According to PBEsol, Hf_Sc in ScY3O6 (Cmc21) (substituted fraction x = 1/4) has a substitution energy of 1.79 eV.

At the HSE06 level, the (110) surface of Sc2PdAg (P4/mmm) (14.1 Å film) (remark: doubtful: it includes the strain energy of another functional's geometry) shows a surface energy σ of 1.25 J/m².

According to r²SCAN, Ag_Cd in CdMgCs2P2 (P-4m2) (substituted fraction x = 1/8) has a substitution energy of 1.25 eV.

According to PET-OMAD-S (machine-learned potential), ordered Mg0.5Zn0.5Pd (P4/mmm) has a C44 of 73.70 GPa, a ν_VRH of 0.323, a polycrystalline longitudinal elastic wave velocity v_l of 4.611 km/s, a S-wave velocity of the polycrystalline material of 2.360 km/s and a Debye temperature (elastic) of 321.9 K.

According to PET-OMat-S (machine-learned potential), Rh2MgSi (Cmcm) has an atomic volume of 14.6 Å3/atom.

According to HSE06, N substituting for O (site 1 of 2) in SrBiO3 (R3) (4.17% N) (remark: doubtful) has a calculated largest spacing between adjacent energy levels near the Fermi level of 1.316 eV.

According to HSE06+D3(BJ), neutral Va_S (site 5 of 9) in Sn4TiS9Se (P1) (30 atoms per supercell) has a calculated energy separation between the highest filled and lowest empty states of 0.148 eV.

According to HSE06, a neutral Ge vacancy (site 3 of 7) in Ge7Si3C4 (Cm) (42-atom cell) has a DOS within ~0.4 eV of E_F of 0.155 states/eV per atom.